Compound & Symmetry & System & Functional & Remark & Result \\
\hline
Al3SbAs2 & P3m1 & ε_biax = -3% in the (0001) plane & MACE-MPA-0 (machine-learned potential) & - & elastic strain energy 19.29 meV per atom; average in-plane stress (tensile positive) -4.208 GPa \\
AlB2Sb3 & P-6m2 & - & DFT-LDA & - & V/N 21.7 Å³/atom \\
CuAu-I ordered In0.5Ga0.5As & P-4m2 & +1.5% strain applied along the [110] axis & PBE+D3(BJ) & - & elastic strain energy 0.983 meV per atom; σ_uniaxial (tensile > 0) 0.847 GPa \\
ZrTi3Nb2N6 & P4/mmm & +4.5% uniaxial strain along [100] & AM05 & - & DOS within ~0.4 eV of EF 0.465 states/eV per atom \\
LaInO3 & R-3c & +2% strain applied along the [0001] axis & DFT (PBEsol) & - & average lateral strain -0.445 % \\
WMoSe2Te2 & P3m1 & - & optB88-vdW & doubtful & CBM effective mass 0.60 m_0 \\
LaNdCuO4 & I4mm & - & r2SCAN meta-GGA & - & DOS within ~0.2 eV of EF 0.747 states/eV per atom; degree of spin polarisation around EF 88.12 %; maximum site-projected spin moment 2.561 μB \\
Mg2ZnO3 & P-3m1 & ε_biax = +2% in the (0001) plane & GW (G0W0@PBE) & - & computed direct band gap 5.399 eV \\